Computed values

DFT (PBEsol) run on Sc6As2PSe3 in C2/m, +2.4% uniaxial deformation along [100], cell otherwise fixed finished: calculated E_g = 0.00 eV